We ran DFT (r2SCAN) on Mg3Au2In2Ge2 in Cm (remark: doubtful: it includes the strain energy of another functional's geometry) and found that its alloy formation enthalpy from the C2/m parent compounds Mg3Au2Ge4 and Mg3Au2In4 is -5.377 meV/atom.